IrAl [Pm-3m, cubic], vacancy-mediated migration of K, Ir-site substitutional–vacancy pair, vacancy also on the Ir site / r2SCAN meta-GGA / QB(K, TS) from Bader charge analysis: 0.43 e / magnetic moment of K at the transition state: 0 Bohr magnetons / saddle-point relaxation volume: 15.1 Å^3 / closest K-Al contact in the saddle-point configuration: 2.61 Å / closest K-Ir contact in the saddle-point configuration: 2.99 Å
TiN (titanium nitride) [Fm-3m, cubic], vacancy-mediated migration of K, Ti-site substitutional–vacancy pair, vacancy also on the Ti site / r2SCAN meta-GGA / QB(K, TS) from Bader charge analysis: 0.61 e / magnetic moment of K at the transition state: 0 Bohr magnetons / saddle-point relaxation volume: 14.3 Å^3 / closest K-N contact in the saddle-point configuration: 2.29 Å / closest K-Ti contact in the saddle-point configuration: 2.96 Å